Compound, Symmetry, System, Method, Volume [Å³/atom]
ordered LiMg0.5Cd0.5Sb, P-4m2, -, LDA, 23
LiY2O3H, Immm, -, HSE06, 10
Ta2NbHfGe2, Cmcm, -, PBEsol, 17
Li3PSe3S, Cm, -, r2SCAN, 22
BeGeN2, I-42d, -, PET-OMat-S (machine-learned potential), 9
HgAcO6I, P312, ε_biax = +3% in the (10-10) plane, PBEsol, 16
AlB7N8, P3m1, ε_biax = +1% in the (0001) plane, PBEsol, 7
SrMgC2O6, R-3, -, PBEsol, 11